First-principles data

We ran GGA-PBEsol on ZrLaSi (P4/nmm, #129) and found that its formation energy per atom is -0.6 eV atom⁻¹.

We ran r²SCAN on AgRhCa2N (P4/mmm, #123) and found that its formation energy per atom is -0.6 eV atom⁻¹.

We ran PET-OMat-S (machine-learned potential) on CoMo2Ti3 (P4/mmm, #123) and found that its formation energy per atom is -0.2 eV atom⁻¹.

When Sn2ZrTe6 (C2/m, #12) is calculated with BEEF-vdW (remark: doubtful: it relaxed to a cell whose proportions differ from the given one's by over 8%), the formation energy per atom is -0.3 eV atom⁻¹.

We ran r²SCAN on Hg3CdTe2Se2 (C2, #5) and found that its formation energy per atom is -0.3 eV atom⁻¹.

When GaCu2ScO4 (P-3m1, #164) is calculated with r²SCAN, the formation energy per atom is -2.0 eV atom⁻¹.

We ran DFT-LDA on AlGaScN3 (Imm2, #44) and found that its formation energy per atom is -1.4 eV atom⁻¹.

When ScB3N4 (P-4m2, #115) is calculated with HSE, the formation energy per atom is -0.9 eV atom⁻¹.